Calculated properties

Task: estimate the SevenNet-l3i5 (machine-learned potential) result for Ag1 Cu1 Ni2 Sn4 [P2/m, monoclinic].
Answer: formation energy -0.12 eV per atom